According to r2SCAN+rVV10//rev-vdW-DF2, the reaction Al(CH3)* → Al* + CH3* on Al/Sc-terminated Al3Sc(111) precovered with 9.5 C per nm² (1.16 nm² cell) (remark: the same calculation in rev-vdW-DF2 missed its lab check on clean surfaces' barriers; the layer has a lower arrangement that the search missed; the barrier may be far too high, as the path may not begin at the reactant's lowest pose; the surface itself rearranges; may include a further rebuilding of the surface; the top lies below the separated reactants or products) has a change in apparent activation energy relative to the clean surface, both measured from the gas phase of -1.31 eV. At the r2SCAN+rVV10 level, F-adsorbed diamond(100) (θ = 19.8 F/nm², clean starting surface: 2×1, symmetric dimers) (1.01 nm² cell) (remark: a rebuilt layer, which a real surface needn't reach; r2SCAN+rVV10's magnetism here may be an artefact; this coverage is unstable against its neighbours, or a lower structure was missed) shows a mean net atomic charge (Bader) of added F with 1 C neighbours of -0.66 e and a r(F-C), average bond length for added F atoms bonded to 1 C of 1.341 Å. At the HSE06 ΔSCF on r2SCAN+rVV10 geometries level, a Mo atom (in Cl4Mo; bonded to 4 Cl, and to O of the surface) of the adsorbed product of the step O-H* + MoCl5 → O-MoCl4* + HCl on hydroxylated α-cristobalite SiO₂(101) (single silanols, 4.9 OH/nm²) (coverage 0.61 per nm²) (remark: its lab check passed, but had no case like this; its calibration, in a metal, may not carry over; the product may have lower forms; less sure, as electrons probably drifted into a level that the hole pulls down; about the mean of a spin-split line; functionals disagree widely; less sure for a transition metal in a compound) shows a Mo 3d5/2 binding energy (referenced to the vacuum level of the adsorbate-free surface, calibrated to one measured line) of 239.34 eV. At the transition-state theory on r2SCAN+rVV10 level, W(CO)6 adsorbed on a full inhibitor layer of (dimethylamino)trimethylsilane (bound by SiMe3(NMe2) + H* → SiC3H9* + C2H7N; 2.7 per nm²), less one molecule per cell, on amorphous Al2O3 with 7.2 OH per nm² (1.11 nm² cell) (remark: not checked against measurements; one patch of a glass that a learned potential made; the slab has a lower form; with estimated vibrations) shows a molecular desorption activation energy from the local Arrhenius slope at 250 °C of 0.59 eV, a log10(A_des / s⁻¹) for molecular desorption at 250 °C of 16.5, a 150 °C rate constant for desorption as the intact molecule, as log10(k/s⁻¹) of 9.5, a 250 °C rate constant for desorption as the intact molecule, as log10(k/s⁻¹) of 10.9 and a 350 °C rate constant for desorption as the intact molecule, as log10(k/s⁻¹) of 11.8. According to DD-RSH-CAM, interstitial Ta in 3C-SiC (F-43m) has a nearest-neighbor Ta-C distance (charge state +5) of 1.96 Å, a nearest-neighbor Ta-C distance (charge state +4) of 1.96 Å, a nearest-neighbor Ta-C distance (charge state +3) of 1.87 Å, a nearest-neighbor Ta-C distance (charge state +2) of 1.92 Å, a nearest-neighbor Ta-C distance (charge state +1) of 1.93 Å and a nearest-neighbor Ta-C distance (charge state 0) of 1.90 Å. At the r2SCAN+rVV10 level, a free-standing (11-20) film of 10 cation layers cut from wurtzite (P63mc) ZnO (with 3 HF taken up on each face per 29 Å² cell) (remark: not checked against measurements) shows a mean F–cation distance for F atoms bonded to 1 cation at the surface of 1.92 Å, an average Bader charge of surface F bonded to 1 cation of -0.77 e, an average metal–fluorine bond distance for surface F bonded to 2 cations of 2.07 Å, an average Bader charge of 2-fold coordinated surface F of -0.79 e, an average metal–fluorine bond distance for surface F bonded to 3 cations of 2.13 Å and an average Bader charge of 3-fold coordinated surface F of -0.79 e. According to HSE06 on r2SCAN+rVV10 geometries, the 8-formula-unit anatase TiO₂ cell containing 1 Al_Ti and 1 F_O (lowest arrangement found, stress-free) (remark: the same calculation in r2SCAN+rVV10 missed its lab check; these methods wrongly put other TiO2 phases below rutile) has a total energy referenced to the rutile polymorph of -50.2 meV per formula unit. According to a collision-limit estimate on CCSD(T)//PBE0-D3(BJ), the gas-phase reaction SiMe3(OCH2CF3) → SiMe3 + OCH2CF3 (remark: not checked against measurements) has an upper-bound log10 k(p→∞) at 200 °C, with k in s⁻¹ of -36.1, an upper-bound log10 k(p→∞) at 300 °C, with k in s⁻¹ of -26.3 and an upper-bound log10 k(p→∞) at 400 °C, with k in s⁻¹ of -19.4. According to RPBE ΔSCF on r2SCAN+rVV10 geometries, an O atom (bonded to C and Si; one of 2 alike) of gaseous dimethoxydimethylsilane (SiMe2(OMe)2) (isolated molecule) has an O 1s CEBE (vs. vacuum, calibrated to one measured line) of 537.60 eV and an O 1s BE shift from O with 2 bonded H neighbors in H₂O vapor of -2.30 eV. At the r2SCAN+rVV10 level, wurtzite BeO with 41.7% Zn on the cation sublattice (stress-free, one quasi-random Be28Zn20O48 cell) shows a cell volume normalized per cation site of 17.33 Å3, a c/a of 1.620 and a ū (cell-averaged internal parameter) of 0.3769. At the r2SCAN+rVV10 level, a freestanding (101)-oriented tetragonal HfO₂ (P42/nmc) thin film with a thickness of 5 cation layers (indexed on a 3.6 × 3.6 × 5.2 Å cell, with 4 H2O taken up on each face per 45 Å² cell) (remark: not checked against measurements; it may have no barrier to the lower form; some molecules are loosely bound and turn easily; sensitive to the arrangement of H; only metastable) shows a relaxation of the metal-layer spacing d_1,2 compared with the bulk crystal (first layer on the side with the higher vacuum energy level) of 0.7 %, a relaxation of the metal-layer spacing d_2,3 compared with the bulk crystal (first layer on the side with the higher vacuum energy level) of 0.3 %, a relaxation of the metal-layer spacing d_3,4 compared with the bulk crystal (first layer on the side with the higher vacuum energy level) of 0.2 % and a relaxation of the metal-layer spacing d_4,5 compared with the bulk crystal (first layer on the side with the higher vacuum energy level) of 0.2 %. According to ωB97X-D3(BJ), gaseous AcOtBu (name: tert-butyl acetate) has a Hirshfeld q_min(CH₃) of 0.02 e, a highest q_Hirshfeld among the CH₃ groups of 0.07 e, a minimum Hirshfeld atomic charge among C atoms with no attached H of 0.07 e, a Hirshfeld charge of the most positive C site with no H attached of 0.21 e, a Hirshfeld q_min(O) of -0.28 e and a max. Hirshfeld charge on one O atom of -0.12 e.